Simulation summary

PBEsol on HSE06 geometries run on m-hafnium(IV) oxide, (N_O–Sr_Hf) defect complex, charge +2, spin 1/2, on the O site with 3 Hf at a mean 2.08 Å, about C1 symmetry, nucleus: Hf with 7 O at 2.02 to 2.24 Å and 1 N at 2.56 Å, 2.56 Å from the atom with the most spin finished: net spin on the atom (in its Voronoi cell) = 0.005 electrons
DD-PBE0 on HSE06 geometries run on hafnium zirconate in Pc, (La_Hf–Ti_Hf) defect complex, polar orthorhombic phase, Hf and Zr in alternate (001) planes, charge 0, spin 1/2, about C1 symmetry, nucleus: Zr with 7 O at 2.03 to 2.24 Å, 3.21 Å from the atom with the most spin (remark: a lower, rearranged state exists) finished: net spin on the atom (in its Voronoi cell) = -0.004 electrons
DD-PBE0 on HSE06 geometries run on diamond cubic Si in Fd-3m, Pt on Si's site next to S on Si's site, charge -1, spin 1/2, about Cs symmetry, nucleus: Pt with 4 Si at 2.35 to 2.79 Å and 1 S at 2.40 Å, part of the defect and with the most spin (remark: this charge is never the stable one) finished: net spin on the atom (in its Voronoi cell) = 0.217 electrons
r2SCAN on HSE06 geometries run on 4H-carborundum in P63mc, complex of a vanadium dopant on a Si site and a native C interstitial, 4H polytype, charge +1, spin 1, on the quasi-cubic site of Si, about C3v symmetry, nucleus: Si with 4 C at 1.86 to 1.92 Å, 3.93 Å from the atom with the most spin, mean of 3 alike (remark: the ground state is unsure) finished: net spin on the atom (in its Voronoi cell) = 0.023 electrons
PBEsol on HSE06 geometries run on monoclinic zirconium(IV) oxide in P21/c, (La_Zr–Ti_Zr) defect complex, charge -2, spin 1/2, about C1 symmetry, nucleus: La with 7 O at 2.27 to 2.48 Å, part of the defect, 3.8 Å from the atom with the most spin finished: net spin on the atom (in its Voronoi cell) = 0.003 electrons